Formula	Space group	System	Method	Remark	Net spin moment of the cell [μB]	Largest spin moment on one atom [μB]
tetragonal perovskite PbTiO3	-	In_Pb, 25% In doping	GGA-PBEsol	-	0.968	0.256
GeBi2Se4	R3m	Li substituting for Ge, 1 in 4	DFT-LDA	doubtful	0.001	0.000
CaCd2P2	P-3m1	Al substituting for Cd, 1 in 12	GGA-PBEsol	doubtful	0.427	0.016
FeBr3	R-3, rhombohedral	neutral V_Fe, 32-atom host supercell	TPSS	doubtful: the moment doesn't fit the electron count, so bands are partly filled on this k-mesh	2.584	3.651
Cd3Mn2Te5	Cm	Bi substituting for Te (site 3 of 5), 1 in 15	GGA-PBE	-	29	4.322
ScYO3	R3c	neutral Y vacancy, 30-atom cell	GGA-PBEsol	-	3	0.452
ordered Sn0.25Si0.75C	P-43m, cubic	Ga_Si, 1 out of 12	GGA-PBE	doubtful	0.351	0.015
Mg5Zn2O7	I4/mmm, tetragonal	Ga_Mg (site 1 of 3), 10% Ga doping	GGA-PBE	doubtful	0.119	0.049
15R-SiC	-	P_Si (site 3 of 5), 1 out of 20	r2SCAN meta-GGA	doubtful	0.100	0.002
ordered Sc0.25Ga0.5Al0.25N	P-42m, tetragonal	C_N, 25% C doping	mBJ	-	1	0.394
Na5MnO4	Pmn21, orthorhombic	N_O (site 1 of 3), 12.5% N doping	PW91	-	7	3.334
Ga2AlP2As	P3m1, trigonal	Ge_P (next to 3 Al and 1 Ga), 1 out of 8	SCAN	doubtful	0.110	0.011